formula, symmetry, theory, net magnetization [μB/atom]
ScMn2Ge2, I4/mmm, r2SCAN, 0.00
F6KLuYb, "P-6, no. 174", r2SCAN, 0.00